| Formula | Symmetry | Method | Magnetic moment [μB/atom] |
|---|---|---|---|
| Sr4N2Te | R-3m | r²SCAN+rVV10 | 0.00 |
| K3Ta3O12B2 | P-62m, no. 189 | r2SCAN | 0.00 |